DFT results

HISS run on CoNi7 in Fm-3m, in the unit cell of CoIr7 finished: density of states within about 0.2 eV of the Fermi level = 0.378 states/eV per atom, spin polarisation near the Fermi level = -22.00 %, largest spin moment on one atom = 2.389 μB
BEEF-vdW run on Sc3TiSn2N2 in P3m1 finished: density of states within about 0.2 eV of the Fermi level = 0.421 states/eV per atom